DFT results

formula & symmetry & method & result \\
\hline
Cu3Hg2Ga3Si4Te16 & P-4 & DFT-HSE06 & calculated least direct gap 1.50 eV; density 5.64 g/cm³; energy above competing phases 29 meV/atom \\
Sn13O24 & P4_2/m & DFT-r2SCAN & volume 12.8 Å³ per atom \\